Simulation summary

1. unsupported 6-cation-layer HfO2 (010) slab cleaved from the monoclinic P21/c phase, pristine surface, (2×1) cell: r2SCAN+rVV10 (remark: not checked against measurements) avg. bond length of surface O (CN = 2) 1.98 Å, mean QTAIM charge of surface O with 2 nearest-neighbour cations -1.24 e, avg. bond length of surface O (CN = 4) 2.22 Å, mean QTAIM charge of surface O with 4 nearest-neighbour cations -1.37 e